Computed values

Compound, Space group, Case, Functional, Remark, Result, lab value
Sn5Si3, Cm, -, PET-OMat-S (machine-learned potential), -, maximum zone-centre vibrational frequency of the computational cell 328.5 1/cm, -
Hf3BN, R3m, -, r²SCAN, -, electron-phonon resistivity at 300 K 52.9 μΩ-cm, -
Y2Si3N6, C2/m, -, r²SCAN, -, computed band gap Eg 2.52 eV, -
TaRu2Ag, I-4m2, -, GGA-PBEsol, -, volume 14.9 Å³/atom, -
scandium phosphate, P2/c, -, GGA-PBEsol, doubtful, conduction-band effective mass 1.20 m0, -
HfSnPtSe6, R3, +1.2% biaxial strain in the (0001) plane, r2SCAN+D3(BJ), -, (0001) out-of-plane strain -1.204 %, -
KInSe2, P-3m1, -, vdW-DF3-opt1, -, formation energy -0.91 eV atom⁻¹, -
LiTaSe2, P-6m2, -, r2SCANh, -, computed band gap Eg 1.09 eV, -
In2Al3As3P2, R3m, +1% biaxial strain in the (0001) plane, r²SCAN, -, (0001) out-of-plane strain -0.515 %, -
zinc-blende mercury selenide, -, -2% biaxial strain in the (110) plane, r²SCAN, -, calculated density 8.006 g/cm3; average nearest-neighbour interatomic distance 2.662 angstrom; smallest first-neighbour distance of selenium 2.662 angstrom; longest Se bond length in the first coordination shell 2.663 angstrom; (110) out-of-plane strain 2.141 %, "unstrained HgSe (tiemannite, F-43m): density = 8.2 g/cm³"
Sr2Hf2ZrO8, C2/m, -, rVV10, -, conduction-band effective mass 1.29 m0, -
SrAg2GaSn, Imm2, -, LDA, -, density of electronic states g(E) within roughly 0.2 eV on either side of the Fermi level 0.468 states/eV per atom, -
Cd2HgS2Te, Imm2, -, HISS, without LO-TO splitting, top zone-centre optical mode 283 1/cm, -
RbLiH2Cl4, I422, -, PBEsol+D3(BJ), -, volume 20.3 Å³/atom, -
PtCo2, Cmcm, -, r2SCAN+rVV10, -, volume 12.4 Å³/atom, -
D022 TaNi3, I4/mmm, -2.4% biaxial strain in the (001) plane, r²SCAN, -, density of electronic states g(E) within roughly 0.2 eV on either side of the Fermi level 0.369 states/eV per atom; average band velocity magnitude at EF 4.519 10⁵ m/s; energy relative to the unstrained structure 17.63 meV per atom; average in-plane stress (tensile positive) -10.06 GPa, -
Rb2TlKH4, Cmmm, -, GGA-PBEsol, -, lowest zone-centre optic mode frequency (negative when imaginary) -257.5 1/cm; mean high-frequency relative permittivity 4.403; directionally averaged long-wavelength refractive index 2.098, -
BaLaIr2Ge2, P4mm, -, r²SCAN, -, volume 24.2 Å³/atom, -
CuZnIn, F-43m, on the lattice of PtZnIn, LDA, -, density of electronic states g(E) within roughly 0.2 eV on either side of the Fermi level 0.342 states/eV per atom; average band velocity magnitude at EF 12.40 10⁵ m/s, -
gallium niobate, F-43m, -, optB88-vdW, -, modulus of rigidity (Hill average) 13.75 GPa; E_Hill 39.14 GPa; elastic stiffness c11 97.14 GPa; elastic stiffness c12 79.80 GPa; elastic stiffness c44 18.72 GPa, -
NaO3, P21, +1% uniaxial strain along [001], r2SCAN+rVV10, -, density of electronic states g(E) within roughly 0.2 eV on either side of the Fermi level 1.112 states/eV per atom; energy relative to the unstrained structure -0.019 meV per atom; longitudinal stress in uniaxial tension (+) or compression (−) 0.067 GPa, -
CsHg2, Imma, -, AM05, -, density of electronic states g(E) within roughly 0.2 eV on either side of the Fermi level 0.652 states/eV per atom, -
MgLaNi2Ga2, P-3m1, -, LDA, doubtful: it includes the strain energy of another functional's geometry, formation energy -0.44 eV atom⁻¹, -
Mg2PbSnTe4, P2/m, -, GGA-PBEsol, -, volume 29.2 Å³/atom, -